First-principles data

Formula	Space group	System	Theory	Result
orthorhombic Nb₂MoO₆	Pbcn	-	DFT-r2SCAN	V/N 11.4 Å³ per atom
triclinic AgSbTe	P-1	(120) face	r2SCAN+rVV10	surface formation energy 0.39 J/m²